Computed values

Pt₂SSe₅Ti [P3m1, No. 156]
functional: optB88-vdW
D(E) averaged from about 0.4 eV below to about 0.4 eV above E_F: 0.233 states/eV per atom

AlIn₃PSb₃ [R3m, No. 160], Bi at the Sb position (next to 1 Al and 3 In), with 16.7% bismuth
functional: r2SCAN
remark: doubtful: the average over energy may be far from the value at the Fermi level itself, and can even change the other way
D(E) averaged from about 0.4 eV below to about 0.4 eV above E_F: 0.042 states/eV per atom

AsGa₃InSb₃ [R3m, No. 160]
functional: PBEsol
D(E) averaged from about 0.4 eV below to about 0.4 eV above E_F: 0.075 states/eV per atom

Y12SiGeTe6Se4 [C2/m]
functional: BEEF-vdW
D(E) averaged from about 0.4 eV below to about 0.4 eV above E_F: 0.422 states/eV per atom